Computed values

Calculations on Ti2TaMoC3 in P-1 with r²SCAN yield a longest distance from C to its first shell of neighbours of 2.236 Å.

Calculations on C4H8N10O8 in P-1 (+1.6% biaxial strain in the (010) plane) with r2SCAN+D3(BJ) yield a longest distance from C to its first shell of neighbours of 1.444 Å and a strain normal to the (010) plane of -1.435 %.